First-principles data

formula  symmetry  theory  result
GaPt₂La₂  Cmmm  r2SCAN  Ga quadrupolar coupling magnitude 38.2 MHz; position of the highest-frequency peak in the gallium NQR spectrum 19.3 MHz
Cu₂LuCeO₂Te₂  P4mm  r2SCAN  Cu quadrupolar coupling magnitude 3.96 MHz; position of the highest-frequency peak in the copper NQR spectrum 2.09 MHz; EFG Vzz (O) -1.54 ×10²¹ V/m²; O-site field-gradient asymmetry parameter 0.86; O quadrupolar coupling magnitude 0.952 MHz; position of the highest-frequency peak in the oxygen NQR spectrum 0.258 MHz
Cs2MgTiTe4  Fddd  r2SCAN+rVV10  Mg quadrupolar coupling magnitude 4.35 MHz; position of the highest-frequency peak in the magnesium NQR spectrum 1.29 MHz; EFG Vzz (Ti) 0.21 ×10²¹ V/m²; Ti-site field-gradient asymmetry parameter 0.43; Ti quadrupolar coupling magnitude 1.24 MHz; position of the highest-frequency peak in the titanium NQR spectrum 0.261 MHz
Au₂BaGe₂  I4/mmm  r2SCAN  Ge quadrupolar coupling magnitude 42.7 MHz; position of the highest-frequency peak in the germanium NQR spectrum 7.11 MHz
SrMnAs2  P4/nmm  r2SCAN  Mn quadrupolar coupling magnitude 13.6 MHz; position of the highest-frequency peak in the manganese NQR spectrum 4.09 MHz
Mg3Pt3In  R-3m  r2SCAN  In quadrupolar coupling magnitude 262 MHz; position of the highest-frequency peak in the indium NQR spectrum 43.7 MHz
Hf2Fe2CoRhAl2  P-4m2  r2SCAN  Al quadrupolar coupling magnitude 0.650 MHz; position of the highest-frequency peak in the aluminum NQR spectrum 0.172 MHz
TaHfSi₂As₂  P4mm  r2SCAN  Ta quadrupolar coupling magnitude 967 MHz; position of the highest-frequency peak in the tantalum NQR spectrum 207 MHz; EFG Vzz (Si) -4.85 ×10²¹ V/m²; Si-site field-gradient asymmetry parameter 0.01
InPt₄La₂Si₃  P4̄m2  r2SCAN  In quadrupolar coupling magnitude 177 MHz; position of the highest-frequency peak in the indium NQR spectrum 29.5 MHz
Zn₂RuCa₂  Immm  r2SCAN  Ru quadrupolar coupling magnitude 64.8 MHz; position of the highest-frequency peak in the ruthenium NQR spectrum 19.2 MHz; EFG Vzz (Zn) 5.84 ×10²¹ V/m²; Zn-site field-gradient asymmetry parameter 0.96; Zn quadrupolar coupling magnitude 17.2 MHz; position of the highest-frequency peak in the zinc NQR spectrum 4.59 MHz
Zn₂Rh₄VHf  P4/mmm  r2SCAN  V quadrupolar coupling magnitude 0.517 MHz; position of the highest-frequency peak in the vanadium NQR spectrum 0.111 MHz; EFG Vzz (Rh) 0.44 ×10²¹ V/m²; Rh-site field-gradient asymmetry parameter 0.85
LiSbS₂  R3̄  r2SCAN  Sb quadrupolar coupling magnitude 350 MHz; position of the highest-frequency peak in the antimony NQR spectrum 102 MHz